{"formula": "dissociation of adsorbed MoH into adsorbed Mo and H on Si-terminated Mo5Si3(110)", "xc": "rev-vdW-DF2", "remark": "the saddle has no imaginary mode on a rigid slab; DFT didn't follow the whole path", "breaking Mo-H bond distance at the TS [Å]": 2.14, "q_Bader(ads) at the TS [e]": -0.25, "ZPE correction to Ea,fwd [eV]": -0.04}
{"formula": "*CH3I → *CH3 + *I on the Hf/N-terminated HfN(100) facet", "xc": "harmonic transition-state theory on r²SCAN+rVV10//rev-vdW-DF2", "remark": "the same calculation in rev-vdW-DF2 missed its lab check on barriers; the program warned about an electronic state; no saddle, as the path falls straight to the products; a reactant or product has no intact minimum", "log10 of the reverse rate coefficient in s⁻¹ per surface site at 300 °C, for unit coverages of the reacting species": -11.6}
{"formula": "amorphous InGaZnO4 quenched at 270 K/ps", "case": "O atom (bonded to 3 Ga; 3.95 Å from the defect) at interstitial H (charge -1; as H on metal; nearest metals Ga at 1.6 Å, Zn at 3.0 Å, In at 3.0 Å, Zn at 3.1 Å and Ga at 3.2 Å)", "xc": "r2SCAN", "remark": "such values missed their lab check; a learned potential made the glass; usually not the lowest form at this charge; includes a lasting rearrangement of the glass", "C_Q (e²qQ/h) of ¹⁷O [MHz]": -4.30, "EFG asymmetry parameter η": 0.82}
{"formula": "gaseous CoCp(C4H6)", "case": "C4H6: butadiene", "xc": "ωB97M-V//PBE0-D3(BJ)", "multiplicity (2S + 1) of the ground state": 1}